Calculated properties

According to HSE06-D3(BJ)//r2SCAN+rVV10, the reaction Al(acac)3* → Al vacancy + Al(acac)3(g) at a top Al atom (originally bonded to 5 F) on α-AlF3(01-12) at its fivefold site (1.92 nm² cell) (remark: not checked against measurements; a state may be metastable) has an etch product desorption energy of 3.49 eV.

At the rev-vdW-DF2//r2SCAN+rVV10 level, the reaction Al* + 3 F* → Al vacancy + AlF3(g) at a top Al atom (originally bonded to 3 F and 3 O) on fluorinated α-Al2O3(0001), with 10.2 F per nm² (in a rebuilt form of the surface, 1.37 nm² cell) (remark: not checked against measurements; the starting site has a lower form; the surface has many rebuilt forms, and lower ones may exist) shows an etch product desorption energy of 4.03 eV.

According to HSE06-D3(BJ)//r2SCAN+rVV10, the reaction Hf(Me2amd)* + 3 F* → Hf vacancy + HfF3(Me2amd)(g) (Me2amd = N,N'-dimethylacetamidinate) at a top Hf atom (originally bonded to already come out onto the surface, 6.3 Å from its site, and has 6 F) on fluorinated m-HfO₂(1̄11) with 18.3 F/nm² (in a rebuilt form of the surface, 1.31 nm² cell) (remark: not checked against measurements; the surface has many rebuilt forms, and lower ones may exist; the surface is metastable, as it has a lower form) has an etch product desorption energy of 2.91 eV.

At the HSE06-D3(BJ)//r2SCAN+rVV10 level, the reaction Hf(OCH3)4* + 4 H* (on O) → Hf vacancy holding 4 H + Hf(OCH3)4(g) at a top Hf atom (originally bonded to 6 O) on bare monoclinic HfO2(-111) (1.31 nm² cell) (remark: not checked against measurements; a state may be metastable) shows an etch product desorption energy of 4.74 eV.

At the RPBE//r2SCAN+rVV10 level, the reaction Zr(CH3)2* + 2 F* → Zr vacancy + ZrF2(CH3)2(g) at a top Zr atom (originally bonded to 6 F) on amorphous form of ZrF₄ (1.39 nm² cell) (remark: not checked against measurements; one site of one small amorphous model) shows an etch product desorption energy of 1.30 eV.

At the ωB97M-V//r2SCAN+rVV10 level, the reaction HfH* + 3 F* → HfHF3(g) at the added Hf atom (originally bonded to 6 F) on HfF4(100) with one added HfF4 unit (1.52 nm² cell) (remark: not checked against measurements) shows an etch product desorption energy of 2.21 eV.